Calculated properties

Compound, System, Functional, Remark, C-H bond distance [angstrom], Bond distance R(C–C) [angstrom], C-N bond distance [angstrom], Height z (z = 0 at the top heavy atom of the adsorbate-free surface) [angstrom]
amorphous SiO2 with 4.1 F per nm², "C atom (bonded to H, C and N; one of 2 alike) of intact adsorbed imidazole, coverage 0.69 per nm²", r²SCAN+rVV10, "one small patch, and a learned potential made the glass; the surface is metastable, as it has a lower form", 1.07, 1.36, 1.38, -1.0